Within AM05, ZrTaNb2N4 in P-6m2 (+3% uniaxial strain along [0001]) is found to have a density of states N(E) averaged over approximately E_F ± 0.2 eV of 0.230 states/eV per atom.
filled skutterudite CaOs4Sb12 was studied in PBE, where its cell volume per atom equals 25 Å3/atom.
Y2Sc3Al2N7 in R3m was studied in PET-MAD-S 1.6+D3(BJ) (machine-learned potential) (remark: without LO-TO splitting), where its maximum zone-center phonon frequency (no LO-TO splitting) equals 713 1/cm.
Bi2Se in P-3m1 (+1% equibiaxial strain in (10-10)) was studied in PBE (remark: doubtful), where its density of states N(E) averaged over approximately E_F ± 0.4 eV equals 0.466 states/eV per atom and its E_strain equals 0.801 meV per atom.